Calculated properties

* CaRhIn2 (Cmcm): r2SCAN bandwidth of hyperbolic dispersion 0.00 eV, mean imaginary part of the interband dielectric function from 800 to 2500 nm 29
* Ba2PtAg2 (C2/m): r2SCAN reflectance at 450 nm 39 %, reflectance at 550 nm 42 %, reflectance at 633 nm 44 %, reflectance at 650 nm 43 %
* MgGa4S7 (Pmn21, No. 31): r2SCAN average Bader volume per Mg atom 7.5 Å3, average Bader volume per Ga atom 12.6 Å3, average Bader volume per S atom 30.9 Å3
* sulvanite Cu3NbTe4 (P-43m, No. 215): r2SCAN+rVV10 G 25.1 GPa, Young's modulus E 61.8 GPa, Poisson's ratio ν 0.23, ρ_calc 6.40 g/cm^3, bulk modulus B 38.1 GPa, elastic anisotropy index Aᵁ 0.00
* Au5In (R32, No. 155): r2SCAN interband imaginary permittivity ε″ at 0.5 eV 20, interband imaginary permittivity ε″ at 0.75 eV 47, interband imaginary permittivity ε″ at 1 eV 55, interband imaginary permittivity ε″ at 1.25 eV 31, interband imaginary permittivity ε″ at 1.5 eV 14, interband imaginary permittivity ε″ at 2 eV 6.2
* KCo2S2 (I4/mmm, No. 139): r2SCAN position of the reflectivity dip 670 nm, reflectance at the dip 21 %
* La3Cu3Ag (C2/m, No. 12): r2SCAN DOS at the Fermi level 0.77 per eV per atom
* Ti5Sb3Se (P63/mcm, No. 193): r2SCAN 4p-projected electron count per Se site in the occupied bands 4.5, centroid of the occupied Se 4p PDOS (EF = 0) -5.56 eV
* Ca3Ir4Ge4 (Immm, No. 71): r2SCAN ratio of absorption cross-section to particle volume for a small sphere suspended in water at wavelengths of 400 to 700 nm 19 μm²/μm³, ratio of absorption cross-section to particle volume for a small sphere suspended in water at wavelengths of 700 to 1350 nm 5.8 μm²/μm³
* SnVBr4 (P2/m): r2SCAN+U+rVV10 total magnetic moment per atom 0.50 Bohr magnetons per atom
* Zr9Nb4O3 (P63/mmc, No. 194): r2SCAN interband imaginary permittivity ε″ at 3 eV 17, interband imaginary permittivity ε″ at 5 eV 9.9
* C11H8FN3O (Pc, No. 7): r2SCAN+rVV10 2p-projected electron count per N site in the occupied bands 3.4, band center ε_2p − E_VBM of occupied N states -4.82 eV, 2p-projected electron count per F site in the occupied bands 5.3, band center ε_2p − E_VBM of occupied F states -6.09 eV